Computed values

According to r²SCAN+rVV10, K2LiP (P6_3/mmc) has a net magnetization of 0.00 Bohr magnetons per atom.
At the DFT-PBE level, TiCd (P4/nmm) shows a net magnetization of 0.00 Bohr magnetons per atom.
At the DFT-r2SCAN level, HoPtAs (P63/mmc) (remark: 4f moments left out) shows a net magnetization of 0.00 Bohr magnetons per atom.
According to DFT-PBE, KPt2 (Fd-3m) has a net magnetization of 0.00 Bohr magnetons per atom.
At the r²SCAN+rVV10 level, AgCd4 (P-3m1) shows a net magnetization of 0.00 Bohr magnetons per atom.
According to r²SCAN+rVV10, Ba3BiAlO3 (P2_1/m) has a net magnetization of 0.00 Bohr magnetons per atom.
At the DFT-r2SCAN level, kravtsovite (PdAg2S) shows a net magnetization of 0.00 Bohr magnetons per atom.
At the HSE06+D3 level, Tl2Cu2GeS4 (Ibam) shows a net magnetization of 0.00 Bohr magnetons per atom.